Simulation summary

At the DFT (PBEsol) level, a 3-atom titanium cluster adsorbed on θ-TaN(0001) whose next N sites are all filled by NH (lowest-energy configuration found, surface reaction allowed) (remark: it reacts with the surface, and a lower structure may well be missing; an idealized termination) shows a shortest Ti-Ti distance within the cluster of 2.88 Å, a shortest distance to a surface H atom of 1.78 Å, a net Bader charge on the cluster of 5.24 e, a net Hirshfeld spin moment on the cluster of 0.0 μB and an adhesion energy against the free cluster frozen in this shape (positive if bound) of 18.69 eV.
At the ωB97X-D3(BJ) level, gaseous MoO2Et⁺ (singlet, cation of: ethyldioxomolybdenum) shows a Mo-O distance (center to ligand) of 1.649 Å, a Mo-C distance (center to ligand) of 2.056 Å, a C-Mo-O angle of 109 degrees and a O-Mo-O angle of 110 degrees.
According to PBEsol + Landauer transport, O at the Σ7 (0001) twist grain boundary in hcp Ru (interstitial, 2.26 solute atoms per nm²) (remark: the same calculation in r2SCAN missed its lab check on pure metals' clean boundaries; the solute changed the boundary's structure; may not be converged) has a specific resistance added to the clean boundary's of -0.023 fΩ m², a specific resistance of 0.602 fΩ m², a mean electron reflection probability of 50.2 % and a Landauer conductance per area of 0.8344 ×10¹⁵ S/m².
At the HSE06 ΔSCF on r²SCAN geometries level, an O atom (neighbours Ga at 1.85 Å (which has 4 O), Zn at 1.96 Å (3 O), Zn at 1.99 Å (3 O), Zn at 1.99 Å (4 O); 2.73 Å from the defect) at an O vacancy holding one H (charge +1; as H on metal; the missing O was bonded to 1 Ga and 3 Zn; nearest metals Ga at 1.7 Å, Zn at 1.9 Å, Zn at 2.5 Å, Zn at 2.6 Å and Zn at 3.2 Å) in In-Ga-Zn oxide (amorphous, 1:1:4 metal atomic ratio) (remark: not checked against measurements; a learned potential made the glass; includes a lasting rearrangement of the glass; without the cell's charged background, about 0.2 eV higher per unit of positive charge) shows a core-level O 1s binding-energy shift (relative to its element's mean in the defect-free film) of 0.25 eV.